rev-vdW-DF2 gives an adlayer of atomic Mo on Mo(321) (1.11 nm² cell) a work function Φ at 0.9 nm⁻² of 4.35 eV, a mean atoms-in-molecules (Bader) net charge per adsorbate at 0.9 per square nanometre of -0.13 e, a work function Φ at 5.4 nm⁻² of 4.43 eV, a mean atoms-in-molecules (Bader) net charge per adsorbate at 5.4 per square nanometre of -0.13 e, a work function Φ at 10.8 nm⁻² of 4.45 eV and a mean atoms-in-molecules (Bader) net charge per adsorbate at 10.8 per square nanometre of -0.08 e.

PBEsol on rescaled r2SCAN geometries gives a free-standing [100] nanowire (d = 1.7 nm) of W (tungsten) (Im-3m, No. 229) (45-atom repeat unit) (remark: this method missed its lab check on elements' work functions) a work function Φ of 4.38 eV.

rev-vdW-DF2 gives layer of N adatoms on the Si-terminated (10-12) surface of TaSi2 (lateral cell area: 1.53 nm²) (remark: the surface itself rearranges; at best metastable in rev-vdW-DF2; lies above a mixture of thinner and denser layers in rev-vdW-DF2; may be far too high, as forms that rebuild the surface were set aside) a work function Φ at 11.1 nm⁻² of 4.92 eV, a mean atoms-in-molecules (Bader) net charge per adsorbate at 11.1 per square nanometre of -1.91 e, a work function Φ at 13.8 nm⁻² of 5.42 eV and a mean atoms-in-molecules (Bader) net charge per adsorbate at 13.8 per square nanometre of -1.98 e.

rev-vdW-DF2 predicts that adsorbed NH2 on the Al/Ni-terminated (110) surface of NiAl (lateral cell area: 0.94 nm²) (remark: the surface itself rearranges) has a work function Φ at 10.7 nm⁻² of 2.60 eV, a mean atoms-in-molecules (Bader) net charge per adsorbate at 10.7 per square nanometre of -0.72 e, a work function Φ at 12.8 nm⁻² of 3.11 eV and a mean atoms-in-molecules (Bader) net charge per adsorbate at 12.8 per square nanometre of -0.74 e.

RPBE on rescaled r2SCAN geometries gives a free-standing 1.02 nm thick (100) film of Al3Sc (Pm-3m) (5 atomic layers, both faces Al-terminated) (remark: this method missed its lab check on elements' work functions) a work function Φ of 4.27 eV.

r2SCAN+rVV10 gives a full inhibitor layer of tris(dimethylamino)(methyl)silane (bound by SiMe(NMe2)3 → SiC7H20N3* + ½ H2) on bare Cu(111) (1.48 nm² cell, 2.0 molecules per nm²) (remark: the full layer is unfavourable at 200 °C and 100 Pa; this layer may not form) a work function Φ of 3.29 eV.

r2SCAN+rVV10 predicts that a full inhibitor layer of pyridine (bound by pyridine → C5H4N* + ½ H2) on bare TiN(100) (1.78 nm² cell, 4.5 molecules per nm²) (remark: its electronic state is in doubt) has a work function Φ of 2.48 eV.

r2SCAN+rVV10 predicts that initially bare Al(111), after adsorbing 1.2 N per nm² (0.83 nm² cell) (remark: a rebuilt layer, which a real surface needn't reach; this method missed its lab check on level shifts) has a work function Φ of 4.05 eV and a modification-induced work function change, ΔΦ of -0.13 eV.

r2SCAN+rVV10 gives a coherently strained Os film on bare ZrN(100) (1 ML) a Φ of 3.93 eV, a closest film–substrate contact to N, first film layer of 1.99 angstrom, a Bader charge per atom in the first layer of -0.44 e, an absolute value of the Hirshfeld-projected spin moment per atom, top layer of 0.00 μ_B and a top-layer εd relative to EF of -0.86 eV.

PBEsol on rescaled r2SCAN geometries gives an unsupported (0001) film with a thickness of 0.64 nm, made of Ru (ruthenium) (P63/mmc, No. 194) (3-atomic-layer slab, ordered O adsorption on the top side at a coverage of 7.9 × 10¹⁴ atoms/cm²) (remark: this method missed its lab check on elements' work functions) a WF (avg. of top and bottom faces) of 5.35 eV.

RPBE on rescaled r2SCAN geometries gives a free-standing [010] nanowire (d = 0.58 nm) of IrSi (iridium monosilicide) (Pnma, No. 62) (Ir3Si3 per period, 6 atoms in total) (remark: this method missed its lab check on elements' work functions) a work function Φ of 4.42 eV.

rev-vdW-DF2 predicts that NH2 overlayer on Ir(111) (lateral cell area: 1.03 nm²) has a work function Φ at 7.8 nm⁻² of 2.62 eV, a mean atoms-in-molecules (Bader) net charge per adsorbate at 7.8 per square nanometre of -0.31 e, a work function Φ at 9.7 nm⁻² of 3.12 eV, a mean atoms-in-molecules (Bader) net charge per adsorbate at 9.7 per square nanometre of -0.30 e, a work function Φ at 11.6 nm⁻² of 3.94 eV and a mean atoms-in-molecules (Bader) net charge per adsorbate at 11.6 per square nanometre of -0.29 e.